Calculated properties

Calculations on tetragonal ScBa2O3F [P4/nmm] with r2SCAN+SOC yield a volume of 16.7 Å^3/atom.
With SevenNet-l3i5 (machine-learned potential), we obtain for tetragonal AuPd2V [P4/mmm] a volume of 15.7 Å^3/atom.
With HSE12s, we obtain for rhombohedral Zn4HgSSe4 [R3m] a volume of 23.7 Å^3/atom.
With PBEsol, we obtain for Mg6CdZnTe8 [P4/mmm] a volume of 25.6 Å^3/atom.